Calculated properties

NbMoSe3S (space group P3m1) by rev-vdW-DF2 → volume 20.8 Å³/atom
ordered PtGe$_{0.5}$Si$_{0.5}$ (space group P2$_1$/c, no. 14) by DFT-PBE → volume 16.1 Å³/atom